Calculated properties

Ru3Rh (space group Pm-3m, No. 221) by optB86b-vdW => calculated band gap 0.00 eV
wurtzite cadmium sulfide, +1% biaxial strain in the (0001) plane by PBE0@PBE => calculated smallest direct gap 2.811 eV; vs experiment: unstrained CdS (P63mc): band gap = 2.42 eV (bulk)